Calculated properties

When NbSe₂I₂ (space group C2/m) is calculated with r2SCAN's bands fitted to HSE06's (with spin-orbit coupling), the band gap of the bands used, in HSE06 with spin-orbit coupling is 1.76 eV.